Computed values

## Fm-3m TaC(100) on Pnma SrIn2O4(001)
r2SCAN+rVV10 results
closest atomic contact across the interface: 2.06 Å
interface dipole barrier: 0.55 eV

## gold(100) (Fm-3m) deposited on indium antimonide (100) (F-43m)
r2SCAN+rVV10 results
closest atomic contact across the interface: 2.70 Å
interface dipole barrier: 0.17 eV

## P63/mmc La(0001) on C2/c GdNbO4(22-1)
r2SCAN+rVV10 results
closest atomic contact across the interface: 2.39 Å
interface dipole barrier: -0.17 eV

## Pnnm CrB4(100) on P-3m1 La2O3(0001)
r2SCAN+rVV10 results
closest atomic contact across the interface: 1.86 Å
interface dipole barrier: 0.95 eV